According to r2SCAN with the gap of HSE06, with independent particles, chalcopyrite CuAlSe2 (I-42d) has a maximum principal index of refraction at λ = 1550 nm of 2.55. According to DFT-PBEsol, mercury bismuth antimonide (HgBiSb) (Cm, No. 8) has a shear modulus G of 13 GPa and an E-modulus of 35 GPa. At the DFT-r2SCAN level, Al3AsSe3 (Cm, No. 8) (temperature: 300, grain: 1) shows a κ_L along c at 300 K (r2SCAN-BTE) of 8.23 W/(m·K). According to r2SCAN+rVV10, Th5SbTe4 (I4/m, No. 87) has an E_form of -1.17 eV per atom.